YPd5Al2 (I4/mmm) | rev-vdW-DF2 (remark: doubtful: it includes the strain energy of another functional's geometry) | formation energy from the elements: -0.9 eV per atom
In2Sn7 (P-31m) | HSE06 (remark: doubtful: it includes the strain energy of another functional's geometry) | formation energy from the elements: 0.1 eV per atom
MnAlB (C2/m) | r²SCAN+rVV10 (remark: doubtful: it includes the strain energy of another functional's geometry) | formation energy from the elements: -0.2 eV per atom
HfZrPtSe6 (Cm) | MS-B86bl (remark: doubtful: it includes the strain energy of another functional's geometry) | formation energy from the elements: -1.0 eV per atom
KHg2AlS4 (I222) | r²SCAN+D3(BJ)-ATM | formation energy from the elements: -0.9 eV per atom
Nb5GaSn2 (C2/c) | PBEsol (remark: doubtful: it relaxed to a cell whose proportions differ from the given one's by over 8%) | formation energy from the elements: -0.3 eV per atom
ZrAuIn (P63mc) | TM (remark: doubtful: it includes the strain energy of another functional's geometry) | formation energy from the elements: -0.5 eV per atom
Li3OsO4 (C2/m) | N12 (remark: not the ground state; doubtful: it includes the strain energy of another functional's geometry) | formation energy from the elements: -1.5 eV per atom